Simulation summary

We ran HSE06@PBE on ordered Al0.625Ga0.375N in #81 ((100) in-plane biaxial strain of -1.2%) and found that its calculated band gap is 4.39 eV. We ran MACE-MPA-0 (machine-learned potential) on Fe3CoMn3 in Cm (-1% biaxial strain in the (100) plane) and found that its atomic volume is 10.6 Å3/atom.